Computed values

compound & space group & case & theory & remark & result & lab value \\
\hline
Sn$_{2}$GeSiO$_{8}$ & No. 35 & biaxially strained by +1.5% in the (010) plane & DFT (PBEsol) & - & volume 11 Å³ per atom & - \\
CoTa & No. 221 & - & DFT (PBEsol) & not the ground state & volume 14 Å³ per atom & - \\
NbTaO$_{4}$ & No. 14 & - & DFT (PBE) & - & volume 11 Å³ per atom & - \\
SnPd$_{2}$Ge & No. 31 & uniaxial strain ∥ [100]: -3% & r2SCAN meta-GGA & - & volume 18 Å³ per atom & - \\
Mo$_{2}$S$_{2}$SeTe & No. 156 & biaxially strained by +1% in the (0001) plane & r²SCAN+rVV10 & - & lowest optical phonon at the zone centre (negative if imaginary) 25.98 cm⁻¹ & - \\
WS$_{2}$ & - & nanosheet & DFT (PBE) & - & mean in-plane Young's modulus of the sheet 138.7 N/m & - \\
MoW$_{3}$S$_{8}$ & No. 44 & - & GFN1-xTB (tight binding) & - & hole mass (harmonic mean over directions) 0.753 m_e & - \\
beta-SnSe & Cmcm & -2% biaxial strain in the (010) plane & DFT-LDA & without LO-TO splitting & top optical phonon 158 cm⁻¹ & - \\
orthorhombic Fe4DySi2 & Pmn21, #31 & - & DFT (PBE) & - & volume 14 Å³ per atom & - \\
ZrN & No. 225 & cell parameters taken from TiN & DFT (PBEsol) & without LO-TO splitting & top optical phonon 740 cm⁻¹ & - \\
Mo$_{3}$TaS$_{8}$ & No. 187 & uniaxial strain ∥ [0001]: +4.5% & r2SCAN meta-GGA & - & density of states within about 0.4 eV of the Fermi level 0.165 states/eV per atom & - \\
GaInS$_{2}$ & No. 187 & cell parameters taken from InGaSe$_{2}$ & HSE06 hybrid DFT & - & calculated smallest direct gap 1.385 eV & - \\
hexagonal WC & P-6m2 & -4.5% biaxial strain in the (0001) plane, other dimensions held & DFT (PBEsol) & - & lowest optical phonon at the zone centre (negative if imaginary) 675.7 cm⁻¹ & - \\
AgAsO$_{2}$ & No. 5 & uniaxial strain ∥ [001]: +1% & PET-OMat-S (machine-learned potential) & - & energy relative to the unstrained cell 0.226 meV/atom; uniaxial stress, positive in tension 0.433 GPa & - \\
TlCl & Cmcm & +1% biaxial strain in the (100) plane & DFT (PBEsol) & - & static permittivity 23 & unstrained TlCl (cubic, Pm-3m): static permittivity 32.7 \\
FeVBr$_{6}$ & - & nanosheet & r2SCAN meta-GGA & - & net moment 0.4 μB per atom & - \\
Li$_{4}$GeCO$_{6}$ & No. 5 & under 4 GPa & r2SCAN meta-GGA & - & calculated smallest direct gap 5.301 eV & - \\
AgW$_{4}$ & No. 69 & biaxially strained by -1.2% in the (001) plane & DFT (PBE) & - & density of states within about 0.2 eV of the Fermi level 0.537 states/eV per atom; energy relative to the unstrained cell 7.849 meV/atom; mean in-plane stress, positive in tension -6.362 GPa & - \\
MoWTe$_{4}$ & - & nanosheet & GLLB-SC & - & hole mass (harmonic mean over directions) 0.520 m_e & - \\
WMoS2Se2 & Cm & +1.2% shear strain between [010] and [001] & PBE+D3(BJ) & - & mean distance to the nearest neighbour 2.442 Å; shortest distance from S to its first shell of neighbours 2.400 Å; longest distance from S to its first shell of neighbours 2.415 Å & - \\
BiNa$_{2}$SbO$_{6}$ & No. 146 & +2% biaxial strain parallel to (0001), zero out-of-plane strain & DFT (PBE) & - & mean electron mass 0.41 electron masses & - \\
B1 CdO & - & - & SevenNet-0 (machine-learned potential) & - & highest zone-centre vibration of the computed cell 404.8 cm⁻¹ & - \\
ScLa$_{3}$O$_{6}$ & No. 146 & - & HSE06 hybrid DFT & - & calculated band gap 5.6 eV & - \\
VHfO$_{4}$ & No. 14 & uniaxial strain ∥ [010]: +1.6% & DFT (PBE) & - & net moment 0.2 μB per atom & - \\
α-GeTe & - & biaxially strained by -0.8% in the (11-20) plane & r2SCAN meta-GGA & - & energy relative to the unstrained cell 1.104 meV/atom; mean in-plane stress, positive in tension -0.651 GPa & - \\
B3Al2Sb5 & C2 & - & DFT (PBE) & - & energy of formation 0.3 eV per atom & - \\
TlLiCl$_{3}$ & No. 225 & - & DFT-LDA & - & lowest optical phonon at the zone centre (negative if imaginary) -176.2 cm⁻¹ & - \\
CdMnZnS3 & Imm2 & -1.5% biaxial strain in the (001) plane & DFT (PBEsol) & - & mean electron mass 0.35 electron masses & - \\
K$_{2}$Ge$_{2}$PSb & No. 156 & - & DFT (PBE) & - & energy of formation -0.2 eV per atom & - \\
TiZrPb$_{2}$O$_{6}$ & No. 99 & -3% biaxial strain parallel to (001), zero out-of-plane strain & HSE06 hybrid DFT & - & calculated smallest direct gap 3.719 eV & - \\
PrFe2GaP & I4mm & - & DFT-LDA & doubtful & volume 15 Å³ per atom & - \\
Zr$_{2}$LaNaO$_{6}$ & No. 121 & - & DFT (PBE) & - & calculated band gap 3.8 eV & - \\